First-principles data

formula  symmetry  system  method  result  experimental value
cubic AlAgPdHf  F-43m  at 10 GPa  DFT-HSE06  DOS near E_F (about ±0.2 eV) 0.273 states/eV per atom; average Fermi velocity 6.578 10⁵ m/s  -
orthorhombic ZrHfFe2Mn2Si4  C222  +1.8% shear strain between [010] and [001]  SOGGA  DOS near E_F (about ±0.2 eV) 0.724 states/eV per atom; near-E_F spin polarization -31.94 %; max. atomic spin moment m_s 2.286 Bohr magnetons  -
CoNiCuAl2  P3m1  +4.5% shear strain between [0001] and [1-100]  DFT-PBEsol  DOS near E_F (about ±0.2 eV) 0.569 states/eV per atom; elastic strain energy 4.154 meV atom⁻¹; shearing stress 2.320 GPa  -
orthorhombic PdNb2  Fmmm  +1% biaxial strain in the (100) plane, other dimensions held  rev-vdW-DF2  DOS near E_F (about ±0.2 eV) 0.739 states/eV per atom; average Fermi velocity 4.968 10⁵ m/s; elastic strain energy 4.370 meV atom⁻¹; average in-plane stress (σ_xx + σ_yy)/2 (tensile > 0) 3.900 GPa  -
fluorite-type PtGa2  Fm-3m  -  DFT-PBEsol  DOS near E_F (about ±0.2 eV) 0.378 states/eV per atom; average Fermi velocity 10.58 10⁵ m/s; intraband plasma frequency ω_p (isotropic average) 8.277 eV; direction-averaged resistivity scaling figure of merit (ρ_0λ) 8.049 10⁻¹⁶ Ω m²  -
cubic Ir3Cr  Pm-3m  +3% uniaxial strain along [111], other dimensions held  DFT-PBEsol  DOS near E_F (about ±0.2 eV) 0.741 states/eV per atom; average Fermi velocity 5.456 10⁵ m/s; near-E_F spin polarization 41.39 %; max. atomic spin moment m_s 1.725 Bohr magnetons; elastic strain energy 25.89 meV atom⁻¹; σ (uniaxial, tension positive) 19.57 GPa  -
cubic AgTeF6  Fm-3m  -  r²SCAN+D3(BJ)  DOS near E_F (about ±0.2 eV) 0.180 states/eV per atom  -
monoclinic CoZr2Si2  C2/m  -  r²SCAN+rVV10  DOS near E_F (about ±0.2 eV) 0.666 states/eV per atom  -
trigonal Mo2N  P-31m  on the lattice of V2N  SCAN+rVV10  DOS near E_F (about ±0.2 eV) 0.550 states/eV per atom  -
SrAlZn2Si2  P-3m1  -  DFT-PBEsol  DOS near E_F (about ±0.2 eV) 0.294 states/eV per atom; intraband plasma frequency ω_p (isotropic average) 6.346 eV; in-plane Drude plasma frequency 7.321 eV; c-axis unscreened plasma energy 3.688 eV; direction-averaged resistivity scaling figure of merit (ρ_0λ) 12.97 10⁻¹⁶ Ω m²; (ρλ)_ab 10.22 10⁻¹⁶ Ω m²  -
HgSnSe2  P4/mmm  -  DFT-HSE06  DOS near E_F (about ±0.2 eV) 0.195 states/eV per atom; average Fermi velocity 9.411 10⁵ m/s; polycrystalline shear modulus in the Voigt-Reuss-Hill approximation 23.72 GPa; isotropic Young's modulus in the Voigt–Reuss–Hill (VRH) scheme 62.79 GPa; C11 89.72 GPa; C12 50.61 GPa  -
AgAl3  Pmmm  -  BEEF-vdW  DOS near E_F (about ±0.2 eV) 0.328 states/eV per atom  -
Ag  Fm-3m  -1.5% biaxial strain in the (111) plane  DFT-r2SCAN  DOS near E_F (about ±0.2 eV) 0.253 states/eV per atom; average Fermi velocity 14.83 10⁵ m/s; intraband plasma frequency ω_p (isotropic average) 9.393 eV; in-plane Drude plasma frequency 9.428 eV; c-axis unscreened plasma energy 9.323 eV; direction-averaged resistivity scaling figure of merit (ρ_0λ) 8.439 10⁻¹⁶ Ω m²  unstrained Ag (Fm-3m): plasma energy = 9.02 eV (Drude fit to optical data), plasma energy = 8.88 eV (Drude fit to reflectance), plasma energy = 9.2 eV (Drude plasma energy)
BaCaCu2Ag2  P-3m1  -  DFT (LDA)  DOS near E_F (about ±0.2 eV) 0.337 states/eV per atom  -
monoclinic Pt4Si3Ge  Pm  -2% uniaxial strain along [001]  HISS+SOC  DOS near E_F (about ±0.2 eV) 0.189 states/eV per atom; elastic strain energy 3.862 meV atom⁻¹; σ (uniaxial, tension positive) -4.167 GPa  -
orthorhombic MoW3  Cmcm  -  BLYP  DOS near E_F (about ±0.2 eV) 0.479 states/eV per atom  -
NbMoN  Pmn21  -  HISS  DOS near E_F (about ±0.2 eV) 0.493 states/eV per atom  -
rhombohedral MoTiTaP3  R3  -  DFT-r2SCAN  DOS near E_F (about ±0.2 eV) 0.149 states/eV per atom  -
tetragonal PdPtHf2  P4/mmm  -  HISS  DOS near E_F (about ±0.2 eV) 0.594 states/eV per atom; average Fermi velocity 6.372 10⁵ m/s  -
NbPdGa  I4mm  -  DFT-r2SCAN  DOS near E_F (about ±0.2 eV) 0.376 states/eV per atom; average Fermi velocity 5.203 10⁵ m/s; intraband plasma frequency ω_p (isotropic average) 4.577 eV; in-plane Drude plasma frequency 4.838 eV; c-axis unscreened plasma energy 4.003 eV; direction-averaged resistivity scaling figure of merit (ρ_0λ) 14.20 10⁻¹⁶ Ω m²  -
hexagonal ScBr2I  P6_3/mmc  -  TPSS  DOS near E_F (about ±0.2 eV) 0.767 states/eV per atom  -
orthorhombic AgRh2Ca2  Immm  -  optB88-vdW  DOS near E_F (about ±0.2 eV) 0.853 states/eV per atom  -
orthorhombic AgAu3  Pmm2  at 4.5 GPa  DFT-HSE06  DOS near E_F (about ±0.2 eV) 0.262 states/eV per atom; average Fermi velocity 13.33 10⁵ m/s  -
orthorhombic ScZn3S4  Cmmm  -  DFT-PBEsol  DOS near E_F (about ±0.2 eV) 0.341 states/eV per atom  -
orthorhombic Ta4C3Si  Pmm2  on the lattice of Mo4C3Si  HISS+SOC  DOS near E_F (about ±0.2 eV) 0.483 states/eV per atom  -
tetragonal Rh2LaSi2N  I4/mmm  +4.5% biaxial strain in the (100) plane  r²SCAN+SOC  DOS near E_F (about ±0.2 eV) 0.417 states/eV per atom; elastic strain energy 52.69 meV atom⁻¹; average in-plane stress (σ_xx + σ_yy)/2 (tensile > 0) 11.02 GPa  -
tetragonal Pb3GaHf2  P-4m2  at 3 GPa  DFT (LDA)  DOS near E_F (about ±0.2 eV) 0.641 states/eV per atom  -
Lu3N2  R-3m  -  vdW-DF-C09  DOS near E_F (about ±0.2 eV) 0.545 states/eV per atom  -
tetragonal Zn5SSe2Te2  I4mm  -  LDA+SOC  DOS near E_F (about ±0.2 eV) 0.168 states/eV per atom  -
tetragonal AuLu2O2  I4/mmm  -  DFT-PBEsol  DOS near E_F (about ±0.2 eV) 0.173 states/eV per atom; polycrystalline shear modulus in the Voigt-Reuss-Hill approximation 41.60 GPa; isotropic Young's modulus in the Voigt–Reuss–Hill (VRH) scheme 109.9 GPa; C11 178.4 GPa; C12 91.39 GPa; C13 58.14 GPa  -
PrPt5  P6/mmm  -  PBEsol+SOC  DOS near E_F (about ±0.2 eV) 1.997 states/eV per atom; max. atomic spin moment m_s 1.813 Bohr magnetons; magnitude of the largest atomic orbital magnetic moment 1.911 Bohr magnetons  -
monoclinic Mo3TaCN  Cm  -  r²SCAN+SOC  DOS near E_F (about ±0.2 eV) 0.516 states/eV per atom  -